Calculated properties

V3Te2 (I4/mmm) was studied in r2SCAN+D3(BJ), where its a equals 3.270 angstrom and its cell length c equals 17.68 angstrom.
Within r2SCAN meta-GGA, a Si substitutional on In (SiIn) (next to 2 P and 2 Sb) in ordered InP0.75Sb0.25 (No. 25) (sublattice concentration 1/16) is found to have an a of 4.250 angstrom, a cell parameter along the b axis of 8.629 angstrom, a cell length c of 6.014 angstrom, an average distance from the impurity site to the 4 nearest atoms of 2.473 angstrom and a ΔV/V (per-atom volumes) of -1.093 %.